{"formula": "amorphous SiO2 with 4.1 OH per nm²", "case": "band of the twist of CH2 bonded to two C (mixed with the twist of CH2 bonded to C and Si; one mode per cell) at the reacting site before the step O-H* + O-Si(nPr)Cl2* → (O)2Si(nPr)Cl* + HCl (earlier: Si(nPr)Cl3 binds at O-H and loses Cl as HCl), 1.5 nm² cell", "xc": "PBEsol", "remark": "not checked against measurements; one small patch, and a learned potential made the glass", "infrared intensity (per cell, field normal to the surface) [km/mol]": 0.3}
{"formula": "clean adatom-bearing Si(111)-2×2", "case": "band of the antisymmetric Sn-H stretch of SnH3 bonded to Si (2 modes per cell) at the reacting site after the step SnH4(g) → SnH3* + H* (at an adatom and the nearest rest atom (bare Si and bare Si)), 1.5 nm² cell", "xc": "rev-vdW-DF2", "remark": "not checked against measurements; the product may have lower forms", "infrared intensity (per cell, field normal to the surface) [km/mol]": 0.1}
{"formula": "(0001)-oriented β-Si3N4 with 6.0 NH2 and 6.0 NH surface species per nm²", "case": "band of the C-C stretch of CH2 bonded to C and Si (mixed with the rock of CH3 bonded to C; the higher in wavenumber of 2 such; one mode per cell) at the reacting site after the step N-H* + Si(nPr)(OMe)3 → N-Si(nPr)(OMe)2* + MeOH, 1.5 nm² cell", "xc": "rev-vdW-DF2", "remark": "not checked against measurements; the product may have lower forms", "infrared intensity (per cell, field normal to the surface) [km/mol]": 36}